crystal	symmetry	case	functional	remark	result
Ca- and W-codoped o-HfO2 (Pca2₁), Ca at 6.25% and W at 6.25% of the cation sublattice	-	stress-free, Hf28Ca2W2O64 SQS supercell, one configuration	DFT-r2SCAN	not checked against measurements	mean electronic dielectric constant 4.79
elementary step SiClF* → SiCl* + F* at the Co/Si-terminated (110) surface of CoSi2	-	-	r2SCAN+rVV10//rev-vdW-DF2	not checked against measurements	reaction energy relative to isolated adsorbed species, without coadsorbate interactions -0.37 eV
monoclinic HfO2	P21/c	W–Sr defect pair (W_Hf–Sr_Hf), ground-state configuration in each charge state	DFT-HSE06	the supercell may bias an open shell's anisotropy; not checked against measurements	formation energy relative to the unstrained crystal at -1.5% hydrostatic volume strain, charge -1, Fermi energy at the valence band edge 155 meV; formation energy relative to the unstrained crystal at +1.5% hydrostatic volume strain, charge -1, Fermi energy at the valence band edge -157 meV; change in defect formation energy at +2% biaxial strain in the (001) plane for charge state -1, with the Fermi level at the VBM -408 meV; strain-induced shift in formation energy for charge state q = -1 with E_F at the valence band maximum, uniaxial stress along [100], ε = -1% 96 meV; strain-induced shift in formation energy for charge state q = -1 with E_F at the valence band maximum, uniaxial stress along [100], ε = +1% -104 meV
amorphous In-Ga-Zn oxide (In:Ga:Zn = 2:3:1)	-	O atom (bonded to 1 In and 2 Ga; 3.94 Å from the defect) at an O vacancy (charge 0; the missing O was bonded to 2 In, 1 Ga and 1 Zn; nearest metals Zn at 1.4 Å, In at 1.8 Å, In at 2.3 Å, Ga at 2.7 Å and Ga at 3.8 Å)	DFT-r2SCAN	such values missed their lab check; a learned potential made the glass	¹⁷O quadrupolar coupling constant C_Q 5.31 MHz; EFG asymmetry parameter η 0.30
amorphous oxide with a metal composition of In:Ga:Zn = 4:1:1	-	O atom (bonded to 2 In and 1 Ga at 1.91 to 2.11 Å), defect-free quenched configuration #5	LAK on r2SCAN geometries	such values missed their lab check; a learned potential made the glass	¹⁷O quadrupolar coupling constant C_Q 3.92 MHz
(101) surface of α-cristobalite SiO2 with 4.9 Q³ silanols per nm²	-	reaction Zn-O-H* + ZrCl4 → Zn-O-ZrCl3* + HCl (next cycle's ligand exchange; following O-H* + ZnMe2 → O-ZnMe* + CH4 and then O-ZnMe* + H2O → O-Zn(OH)* + CH4; the grafted Zn is bonded to one O and one OH of the surface), simulation box cross-sectional area: 1.63 nm2	RPBE//r2SCAN+rVV10	r2SCAN+rVV10 missed its lab check on barriers	E_act (adsorbed reactants → TS) 0.81 eV; ΔE‡ relative to separated reactants 0.32 eV; E(TS) − E(adsorbed products) 0.26 eV; overall activation energy (maximum energy increase from any state to any later state, including desorption) 0.81 eV
HNMe2 adsorbed on Cu(100), with half a layer of Cl in fourfold hollows (c(2×2))	-	coverage 0.99 per nm², intact	rev-vdW-DF2	not checked against measurements	energy of adsorption, negative when adsorption is favorable -0.29 eV
iridium interstitial in amorphous HfAl2O5	-	total charge 0, sample mean over the set of cells	PBEsol on r2SCAN geometries	not checked against measurements; a learned potential made the glass; a lower path may be missing; the glass settles at the lowest site, which raises the barrier	diffusion barrier for 10 Å of travel starting at the global-minimum site 2.38 eV
α-Al2O3	-	La–C defect pair (La_Al–C_Al), spin-1/2 center with charge +2 and roughly C1 symmetry	DFT-HSE06	-	N↑ − N↓ summed over all Al atoms 0.00 electrons; N↑ − N↓ summed over all C atoms 0.00 electrons; N↑ − N↓ summed over all La atoms 0.04 electrons; N↑ − N↓ summed over all O atoms 0.95 electrons
diffusion of the pair of substitutional P and a vacancy on Cu sites along the Σ5 (310)[001] symmetric tilt grain boundary in θ-CuAl2	-	-	DFT-PBEsol	not checked against measurements; a path might leave an antisite behind; a lower path may exist	migration energy barrier in the [1-30] direction 2.45 eV; lowest-direction migration energy relative to bulk 0.28 eV; migration barrier in the easiest direction minus the bulk's, plus the segregation energy -0.36 eV
silicon (100) surface in the 2×1 reconstruction with one fluorine atom bonded to each dimer atom	-	N atom (in C9H17HfN2; bonded to 2 C and Hf; one of 2 alike) of reacted HfCp(NMe2)3 (split into C9H17FHfN2 (with F from the slab, with no bond to the surface) and C2H6N (on Si)), surface coverage 0.85 nm⁻²	HSE06 ΔSCF on r2SCAN+rVV10 geometries	its lab check passed, but had no case like this; other products may be lower	N 1s binding energy (referenced to the vacuum level of the adsorbate-free surface, calibrated to one measured line) 403.47 eV
amorphous In-Ga-Zn oxide (In:Ga:Zn = 3:1:1)	-	Zn atom (bonded to 4 O; 3.42 Å from the defect) at interstitial H (charge -1; as H on metal; nearest metals In at 1.9 Å, In at 2.2 Å, Ga at 2.8 Å, Zn at 2.9 Å and In at 2.9 Å)	HSE06 on r2SCAN geometries	such values missed their lab check; a learned potential made the glass; usually not the lowest form at this charge	nuclear quadrupole coupling constant C_Q of ⁶⁷Zn -18.4 MHz
bare m-ZrO2(-111) surface	-	C atom (in C2F3O2; bonded to 2 O and C) of reacted CF3COOH (split into C2F3O2 (on Zr) and H (on O)), surface coverage 0.75 nm⁻²	r2SCAN ΔSCF on r2SCAN+rVV10 geometries	its lab check passed, but had no case like this; other products may be lower; less sure, as electrons probably drifted into a level that the hole pulls down	C 1s binding energy (referenced to the vacuum level of the adsorbate-free surface, calibrated to one measured line) 294.06 eV
amorphous Ga-Zn oxide (Ga:Zn = 1:2)	-	O atom (bonded to 4 Zn; 3.10 Å from the defect) at an O vacancy holding one H (charge -1; as H on metal; the missing O was bonded to 4 Zn; nearest metals Zn at 1.7 Å, Zn at 2.0 Å, Zn at 2.3 Å, Zn at 2.7 Å and Zn at 3.3 Å)	DFT-r2SCAN	such values missed their lab check; a learned potential made the glass; it may ionize in a larger cell; metals trap two of the electrons, and in HSE06 such forms are almost never as stable as charge +1; includes a lasting rearrangement of the glass	¹⁷O quadrupolar coupling constant C_Q -2.32 MHz; EFG asymmetry parameter η 0.57
4H-SiC	-	Ti–Cl defect pair (Ti_Si–Cl_C), 4H polytype, charge +1, spin 1, on the quasi-cubic site of C and the quasi-cubic site of Si, about Cs symmetry, nucleus: Si with 4 C at 1.87 to 1.90 Å, 4.8 Å from the atom with the most spin, mean of 2 alike	r2SCAN on HSE06 geometries	the ground state is unsure; the isotropic part lacks core polarization	²⁹Si isotropic hf coupling (A_xx + A_yy + A_zz)/3 -16.1 MHz; silicon-29 dipolar hyperfine coupling constant (A∥ − A_iso)/2 -0.85 MHz
intermediate of the gas-phase protolysis MoCp2Cl2 + N2H4 → Mo(NH2NH)Cp2Cl + HCl	-	singlet state, with the old H-N and the new Mo-N as its only reacting bonds	ωB97X-D3(BJ)	-	S − S(separated reactants) at 298 K and 1 bar -183.5 J/(mol K); Hirshfeld group charge Q of the atoms originating from the first reactant -0.14 e
a-ZrO2-coated a-Al2O3	-	O atom (bonded to 3 Zr at 2.07 to 2.23 Å; 3.2 Å from the defect's centre; 5.9 Å into the amorphous ZrO2 from the other interface) at an O vacancy (charge 0; 5.7 Å into the amorphous ZrO2 from the interface) in a stack	PBEsol ΔSCF on HSE06 geometries	atoms' shifts narrowly missed their lab check; one small model of the interface; includes a wider rearrangement of the stack	O 1s chemical shift relative to the same atom in the absence of the defect 0.05 eV; O 1s chemical shift due to initial-state effects, relative to the same atom in the defect-free system 0.06 eV; final-state contribution to the O 1s core-level shift relative to the same atom without the defect -0.01 eV
the reaction Ir(cod)(Cp)* → Ir(cyclo[CCH2CH2CHCHCH2CH2CH])(Cp)* + H* on Ir(211) precovered with 7.7 O per nm²	-	1.82 nm² cell, cod: 1,5-cyclooctadiene	harmonic transition-state theory on RPBE//rev-vdW-DF2	the barrier may be too high, as the path starts above the reactants' lowest state; the barrier may be too low, as DFT didn't follow the whole path; DFT didn't follow the whole path; may be too fast, as any rise to the separated fragments isn't counted	log₁₀ of the forward rate constant k_f (s⁻¹) at 200 °C -8.2; log₁₀ of the forward rate constant k_f (s⁻¹) at 300 °C -4.6; log₁₀ of the forward rate constant k_f (s⁻¹) at 400 °C -2.0
first intermediate in the aqueous cleavage of the Si-N bond of SiF2-NH in the ring SiF2NH(SiH2NH)3 (a cluster model of silicon nitride) by F⁻	-	3 further explicit waters, etchant at 1 mol/L, associative path; at this point: adduct	ωB97M-V/SMD//B3LYP-D4	-	Si(central)–N(leaving) Wiberg index 0.71; q_IAO(central Si) 1.86 e; IAO partial charge of the leaving nitrogen atom -1.19 e; bond order (Wiberg) of the new Si–O linkage 0.70
NbAl3	I4/mmm	substitutional Os impurity at the Al site, energetically preferred site among the inequivalent ones	DFT-r2SCAN	-	QTAIM atomic charge q(Os) -3.92 e; Os site moment, m(Os) 0.44 μ_B; Ω_rel 1.1 Å^3; shortest Os-Al interatomic distance 2.65 Å; shortest Os-Nb interatomic distance 2.90 Å
β-Ga2O3	C2/m	vacancy of Ga next to interstitial H, on the Ga site with 4 O neighbours at a mean 1.84 Å, net spin 1 μB at charge -1 and 0 μB at charge -2, in a metastable form at charge -1	DFT-r2SCAN	the host also self-traps holes; from an extrapolated curve; such barriers missed their lab check, and real ones can be far lower	classical barrier to hole trapping by the defect in charge state -2, from configuration-coordinate curves 0.01 eV; non-radiative hole-capture barrier by Marcus theory, starting from charge state -2 0.00 eV
gas-phase ligand exchange between RuOF4 and Al(C2H5)3 to form RuO(C2H5)F3 and Al(C2H5)2F	-	-	ωB97X-D3(BJ)	-	newly formed Ru–C bond distance in product 1 2.04 Å; Mayer bond index for the Ru-C bond formed in the first product 0.95; Hirshfeld partial charge on the Ru atom of the first product 0.87 e; distance between the newly bonded Al and F atoms in the second product 1.67 Å; MBO of the newly formed Al–F bond in product 2 1.06; Hirshfeld charge on Al in the second product 0.63 e
amorphous oxide with a metal composition of In:Ga:Zn = 2:1:2	-	nearest metal to an H on metal at an O vacancy holding one H (charge -1; with two electrons trapped on metals)	LAK ΔSCF on r2SCAN geometries	not checked against measurements; a learned potential made the glass; most sites may ionize in a larger cell; some sites aren't minima in HSE06; some sites include a lasting rearrangement of the glass; most sites are probably less stable than at charge +1	1σ spread of the In 3d core-level binding-energy shift over 10 sites where that atom is In 0.19 eV
fluorinated w-ZnO(10-10) (11.9 F/nm²)	-	ligand transfer F* + HfCl4 → Cl* + HfFCl3, which hands Cl to a top Zn atom (originally bonded to 4 F and 1 O), periodic surface cell, 1.34 nm² in area	ωB97M-V//r2SCAN+rVV10	r2SCAN+rVV10 missed its lab check on barriers; a higher saddle may lie on the way; a more strongly bound state lies off this path; the saddle may be that of another motion; the surface is metastable, as it has a lower form	overall energy barrier, desorption included (largest energy rise from any state to any later state) 1.61 eV
uncovered (111) face of aluminum	-	band of the antisymmetric N-C stretch of CH3 bonded to N (mixed with the rock of CH3 bonded to N; the higher in wavenumber of 2 such; one mode per cell) at the reacting site before the step SiMe3* → SiMe2* + Me* (earlier: SiMe3(NMe2) dissociates at its bond to NMe2), computational cell 1.1 nm² in area	DFT-PBEsol	not checked against measurements	absolute IR intensity A per cell (E-field perpendicular to the surface) 0.0 km/mol
gaseous Cr(CO)4(N2)	-	name: tetracarbonyl(dinitrogen)chromium	ωB97M-V//ωB97X-D3(BJ)	a ground state's spin is unsure	cation relaxation energy (E_relaxed − E_neutral geometry) -0.65 eV
amorphous InGaZnO4 (a-InGaZnO4)	-	O atom (bonded to 1 In, 2 Ga and 1 Zn; 3.01 Å from the defect) at an O vacancy with one H 2.7 Å away (charge -1; as H on metal; the missing O was bonded to 1 In and 3 Zn; the metals nearest to the vacant site are In at 1.4 Å, Zn at 2.2 Å, Zn at 2.4 Å, Zn at 3.0 Å and In at 3.2 Å)	DFT-r2SCAN	not checked against measurements; a learned potential made the glass; metals trap two of the electrons, and in HSE06 such forms are almost never as stable as charge +1; includes a lasting rearrangement of the glass; without the cell's charged background, about 0.2 eV higher per unit of positive charge; with the core hole its sign may differ	O 1s BE shift (initial state only) vs. mean O BE of the defect-free film 0.32 eV; O 1s binding energy shift without final-state effects, relative to the same atom in the absence of the defect -0.15 eV
Ag at the symmetric (20-21)[1-210] tilt GB in Ru (hcp)	-	substitutional (Ru replaced), solute loading 1.39 atoms per nm²	DFT-r2SCAN	-	nearest-neighbor Ag-Ru distance (shortest) 2.72 Å; Q_Bader of solute Ag -0.09 e; Δδ_n (normal expansion, relative to clean GB) 0.03 Å
wurtzite BeO	P63mc	P on Be's site	DD-RSH-CAM	an unsure finite-size correction; the host's gap may be too wide	(3−/5−) thermodynamic transition level above the valence band edge 10.09 eV; (3−/5−) thermodynamic transition level below the conduction band edge 1.57 eV
Pt on Mo's site in free-standing monolayer 2H-MoS2	-	-	rev-vdW-DF2	such values missed their lab check	acceptor ionization energy (0/1−) 1.35 eV; (0/1−) thermodynamic transition level below the conduction band edge 0.38 eV
Ni2Al3	P-3m1	vacancy-mediated migration of Os, at an Al lattice site with a paired Al vacancy, rich limits bounded by the pure elements or by spontaneously forming vacancies, no competing compounds included	PBEsol on r2SCAN geometries	the same calculation in r2SCAN missed its lab check; diffusion in real samples may be far faster	activation energy for diffusion including vacancy formation in the nickel-rich limit 3.25 eV; activation energy for diffusion including vacancy formation in the aluminum-rich limit 4.28 eV
HCl(ads) → Cl(ads) + H(ads) on Mo(321) with 7.2 Cl atoms per nm² preadsorbed	-	slab area 1.11 × 10⁻¹⁴ cm² per cell	harmonic transition-state theory on RPBE//rev-vdW-DF2	the saddle has no imaginary mode on a rigid slab; any barrier to entering the layer is left out; the saddle is mainly another motion than the bond's breaking	log10(reaction probability per collision from the gas) at 300 °C, site blocking by the layer ignored -4.3